r²SCAN with HSE06's shift run on glassy SiBON (26.7 at.% Si, 14.4 at.% B, 26.5 at.% O and 32.4 at.% N) (remark: a learned potential made the glass) finished: calculated Tauc gap = 5.13 eV, refractive index at 633 nm = 1.751
r²SCAN with HSE06's shift run on glassy lanthanum magnesium oxide (La₀.₉Mg₀.₁O₁.₄₅) (remark: a learned potential made the glass) finished: calculated Tauc gap = 4.81 eV, refractive index at 633 nm = 2.079
r²SCAN with HSE06's shift run on glassy Se-Ge-S (13 at.% Ge and 12 at.% S, balance Se) (remark: a learned potential made the glass; this method failed a lab check: Tauc gap, between like materials) finished: calculated Tauc gap = 1.79 eV
r²SCAN with HSE06's shift run on glassy HfScAlON (24.2 at.% Hf, 10.6 at.% Sc, 3 at.% Al, 48.5 at.% O and 13.7 at.% N) (remark: a learned potential made the glass) finished: calculated Tauc gap = 3.93 eV, refractive index at 633 nm = 2.225
r²SCAN with HSE06's shift run on glassy aluminum silicon oxide (Si/(Al+Si) = 0.26) (remark: a learned potential made the glass) finished: calculated Tauc gap = 5.86 eV, refractive index at 633 nm = 1.617
r²SCAN with HSE06's shift run on glassy SiAlON (22.3 at.% Si, 16.2 at.% Al, 46.7 at.% O and 14.8 at.% N) (remark: a learned potential made the glass) finished: calculated Tauc gap = 5.47 eV, refractive index at 633 nm = 1.696
r²SCAN with HSE06's shift run on glassy tantalum titanium hafnium oxide (Ta₀.₇₈Ti₀.₁₇Hf₀.₀₅O₂.₃₉) (remark: a learned potential made the glass) finished: calculated Tauc gap = 4.49 eV, refractive index at 633 nm = 2.129
r²SCAN with HSE06's shift run on glassy Se-Si-Ag-Sb (24 at.% Si, 15 at.% Ag and 10 at.% Sb, balance Se) (remark: a learned potential made the glass; this method failed a lab check: Tauc gap, between like materials) finished: calculated Tauc gap = 1.30 eV
r²SCAN with HSE06's shift run on glassy Hf-Zr-Te-O (cation ratio Hf:Zr:Te = 44:11:45) (remark: a learned potential made the glass) finished: calculated Tauc gap = 3.95 eV, refractive index at 633 nm = 2.111
r²SCAN with HSE06's shift run on glassy Si-Se-As (36 at.% Se and 28 at.% As, balance Si) (remark: a learned potential made the glass; this method failed a lab check: Tauc gap, between like materials) finished: calculated Tauc gap = 1.84 eV
r²SCAN with HSE06's shift run on glassy SiSrZrAlON (19.1 at.% Si, 11.2 at.% Sr, 8.3 at.% Zr, 2.9 at.% Al, 34.5 at.% O and 24 at.% N) (remark: a learned potential made the glass) finished: calculated Tauc gap = 3.85 eV, refractive index at 633 nm = 1.944
r²SCAN with HSE06's shift run on amorphous Nb75Ti25 oxide (remark: a learned potential made the glass) finished: calculated Tauc gap = 4.14 eV, refractive index at 633 nm = 2.199
r²SCAN with HSE06's shift run on glassy AlBON (28.6 at.% Al, 14.1 at.% B, 43.5 at.% O and 13.7 at.% N) (remark: a learned potential made the glass) finished: calculated Tauc gap = 5.45 eV, refractive index at 633 nm = 1.705
r²SCAN with HSE06's shift run on glassy yttrium titanium oxide (Ti/(Y+Ti) = 0.48) (remark: a learned potential made the glass) finished: calculated Tauc gap = 4.58 eV, refractive index at 633 nm = 2.139
r²SCAN with HSE06's shift run on glassy SiAlON (33.1 at.% Si, 6.8 at.% Al, 27.7 at.% O and 32.5 at.% N) (remark: a learned potential made the glass) finished: calculated Tauc gap = 5.02 eV, refractive index at 633 nm = 1.822
r²SCAN with HSE06's shift run on amorphous Hf37Al33Sc30 oxide (remark: a learned potential made the glass) finished: calculated Tauc gap = 5.65 eV, refractive index at 633 nm = 1.960
r²SCAN with HSE06's shift run on glassy silicon sodium zirconium oxide (Na/(Si+Na+Zr) = 0.19, Zr/(Si+Na+Zr) = 0.07) (remark: a learned potential made the glass) finished: calculated Tauc gap = 6.40 eV, refractive index at 633 nm = 1.516
r²SCAN with HSE06's shift run on glassy SiAlON (27.8 at.% Si, 13.1 at.% Al, 26.6 at.% O and 32.5 at.% N) (remark: a learned potential made the glass) finished: calculated Tauc gap = 4.93 eV, refractive index at 633 nm = 1.845
r²SCAN with HSE06's shift run on glassy Si-Se-As (37 at.% Se and 24 at.% As, balance Si) (remark: a learned potential made the glass; this method failed a lab check: Tauc gap, between like materials) finished: calculated Tauc gap = 1.77 eV
r²SCAN with HSE06's shift run on glassy hafnium aluminum oxide (Hf₀.₉₂Al₀.₀₈O₁.₉₆) (remark: a learned potential made the glass) finished: calculated Tauc gap = 5.51 eV, refractive index at 633 nm = 2.074
r²SCAN with HSE06's shift run on glassy Te-Ge-Se (22 at.% Ge and 13 at.% Se, balance Te) (remark: a learned potential made the glass; this method failed a lab check: Tauc gap, between like materials) finished: calculated Tauc gap = 0.669 eV
r²SCAN with HSE06's shift run on amorphous As43Si26Te31 (remark: a learned potential made the glass; this method failed a lab check: Tauc gap, between like materials) finished: calculated Tauc gap = 1.05 eV
r²SCAN with HSE06's shift run on glassy Hf-Si-O (cation ratio Hf:Si = 53:47) (remark: a learned potential made the glass) finished: calculated Tauc gap = 5.79 eV, refractive index at 633 nm = 1.804
r²SCAN with HSE06's shift run on glassy silicon zirconium lanthanum oxide (Zr/(Si+Zr+La) = 0.36, La/(Si+Zr+La) = 0.26) (remark: a learned potential made the glass) finished: calculated Tauc gap = 5.57 eV, refractive index at 633 nm = 1.910
r²SCAN with HSE06's shift run on amorphous Al83Hf17 oxynitride with 43% N (remark: a learned potential made the glass) finished: calculated Tauc gap = 4.42 eV, refractive index at 633 nm = 1.969
r²SCAN with HSE06's shift run on glassy AlSiON (20.5 at.% Al, 20.5 at.% Si, 33 at.% O and 25.9 at.% N) (remark: a learned potential made the glass) finished: calculated Tauc gap = 5.09 eV, refractive index at 633 nm = 1.804
r²SCAN with HSE06's shift run on glassy germanium barium niobium oxide (Ba/(Ge+Ba+Nb) = 0.38, Nb/(Ge+Ba+Nb) = 0.12) (remark: a learned potential made the glass) finished: calculated Tauc gap = 4.87 eV, refractive index at 633 nm = 1.787
r²SCAN with HSE06's shift run on glassy tin indium zinc tungsten oxide (In/(Sn+In+Zn+W) = 0.3, Zn/(Sn+In+Zn+W) = 0.25, W/(Sn+In+Zn+W) = 0.07) (remark: a learned potential made the glass) finished: calculated Tauc gap = 2.57 eV, refractive index at 633 nm = 2.079
r²SCAN with HSE06's shift run on glassy silicon boron germanium oxide (B/(Si+B+Ge) = 0.19, Ge/(Si+B+Ge) = 0.15) (remark: a learned potential made the glass) finished: calculated Tauc gap = 6.60 eV, refractive index at 633 nm = 1.461
r²SCAN with HSE06's shift run on glassy Se-Sb-Ge (13 at.% Sb and 11 at.% Ge, balance Se) (remark: a learned potential made the glass; this method failed a lab check: Tauc gap, between like materials) finished: calculated Tauc gap = 1.47 eV
r²SCAN with HSE06's shift run on amorphous Si65Zn18Al17 oxide (remark: a learned potential made the glass) finished: calculated Tauc gap = 5.22 eV, refractive index at 633 nm = 1.550
r²SCAN with HSE06's shift run on glassy tantalum hafnium oxide (Ta₀.₉₅Hf₀.₀₅O₂.₄₇₅) (remark: a learned potential made the glass) finished: calculated Tauc gap = 4.63 eV, refractive index at 633 nm = 2.135